According to rev-vdW-DF2, the NCCN/Mo(110) adsorption system (remark: this method missed its lab check) has a ΔE_form with NH₃, CH₄ and H₂ gases as the energy reference of 1.91 eV.

At the RPBE//rev-vdW-DF2 level, atomic H adsorbed on Ru(0001) precovered with 2.5 (Cp) per nm² (1.59 nm² cell) (remark: the same calculation in rev-vdW-DF2 missed its lab check on clean surfaces) shows an E_form (ref. H₂(g)) of -0.53 eV.

According to DD-PBE0, a substitutional fluorine impurity (F_O) in low-density (4.75 g cm⁻³) amorphous InGaZnO₄ (mean over sites, Fermi level at the conduction band minimum, against ½F2 and ½O2) (remark: a learned potential made the glass; not checked against measurements; some of its traps are shallow in r2SCAN, and may ionise in a larger cell) has a formation energy in charge state -1 of -0.54 eV.

At the rev-vdW-DF2 level, atomic hydrogen adsorbed on rhodium (211) with oxygen preadsorbed at 7.5 atoms/nm² (1.07 nm² cell) (remark: this method missed its lab check on clean surfaces) shows an E_form (ref. H₂(g)) of -0.33 eV and a ΔE_ads relative to the clean surface (positive = weaker adsorption) of 0.23 eV.